Calculated properties

At the DFT-r2SCAN level, monoclinic AlGa3N4 [Cm] shows a volume of 11.2 Å³ per atom.
According to DFT-PBEsol, tetragonal Pt6SnZn [P4/mmm] (uniaxially strained by +2.4% along [001]) has a volume of 15.5 Å³ per atom.
According to DFT-PBEsol, Mg2HfNbO6 [P4/mmm] has a lowest optical phonon at the zone centre (negative if imaginary) of -239.6 cm⁻¹.
According to PET-OMat-S (machine-learned potential), trigonal Hg2S3SeZn2 [P3m1] ((11-20) biaxial strain, ε = -1.2%) has an energy relative to the unstrained cell of 1.945 meV/atom and a mean in-plane stress, positive in tension of -1.074 GPa.